DFT results

r²SCAN predicts that monoclinic Al4N2AsP (space group Cc) has a formation energy of -0.84 eV per atom.

PET-OMAD-S (machine-learned potential) gives orthorhombic Pd4Se (space group Fdd2) a formation energy of -0.10 eV per atom.

GGA-PBEsol predicts that monoclinic MoYN3 (space group C2/c) has a formation energy of -1.00 eV per atom.

GGA-PBEsol predicts that tetragonal Al4Pt4Ba (space group I4/m) has a formation energy of -0.91 eV per atom.

SevenNet-l3i5 (machine-learned potential) gives monoclinic Co2Rh3Ir3Zr8 (space group Cm) a formation energy of -0.71 eV per atom.

PET-OMAD-S (machine-learned potential) predicts that orthorhombic CdSn3Te4 (space group Cmmm) has a formation energy of -0.29 eV per atom.

N12 predicts that cubic NiCa2O4 (space group Fd-3m) has a formation energy of -1.62 eV per atom.

r²SCAN predicts that monoclinic ScSbO4 (space group P21/c) has a formation energy of -2.56 eV per atom.